Calculated properties

formula  space group  system  theory  result
HfZrO4  Pc  N on O's site next to Ta on Hf's site, polar orthorhombic phase, Hf and Zr in alternate (001) planes, charge +2, at a 3-fold site of O, C1 symmetry  RPBE at r2SCAN's lattice  bond length N-O (at the defect) 1.555 Å
o-hafnium dioxide  Pca2₁  complex of an yttrium-on-hafnium substitution and a nitrogen-on-oxygen substitution, charge +1, at a 3-fold site of O, C1 symmetry  r2SCAN  bond length N-O (at the defect) 1.380 Å; net spin moment 1 μB